crystal; space group; case; theory; result
B1 NbC; -; -; r2SCAN; "density of states within about 0.2 eV of the Fermi level 0.345 states/eV per atom; mean Fermi velocity 8.596 10⁵ m/s"
A15 Ta3Ge; Pm-3n; -; rSCAN; density of states within about 0.2 eV of the Fermi level 1.010 states/eV per atom
NiAs-type MoN; -; +2.25% (112̄0) biaxial strain; rSCAN; "density of states within about 0.2 eV of the Fermi level 0.505 states/eV per atom; mean Fermi velocity 6.648 10⁵ m/s"
FeWSn₂; P2₁; -; PBEsol; "density of states within about 0.2 eV of the Fermi level 0.790 states/eV per atom; spin polarisation near the Fermi level -49.08 %; largest spin moment on one atom 2.091 μB"